DFT results

amorphous HfO<sub>2</sub> surface with F at an areal density of 6.7 atoms/nm², Hf atom (bonded to 3 N and 5 C, and to F of the surface) of intact adsorbed HfCp(NMe2)3, coverage 0.84 per nm²; PBEsol ΔSCF on r2SCAN+rVV10 geometries (remark: its lab check passed, but had no case like this; one small patch, and a learned potential made the glass; the surface is metastable, as it has a lower form; less sure for a transition metal in a compound); core-level Hf 4f7/2 binding-energy shift (relative to the substrate's own line): 0.17 eV
HfSiO4 [I41/amd], La on Hf's site next to Si on Hf's site, charge -2, spin 1/2, about C1 symmetry, nucleus: O with 2 Si at 1.64 to 1.77 Å and 1 La at 2.41 Å, 1.77 Å from the atom with the most spin; PBEsol on HSE06 geometries; isotropic ¹⁷O hyperfine coupling a: -43.9 MHz; axial ¹⁷O hyperfine coupling b (A∥ = a + 2b): -8.45 MHz; quadrupole coupling eQVzz/h of ¹⁷O: -4.76 MHz; net spin on the atom (in its Voronoi cell): 0.056 electrons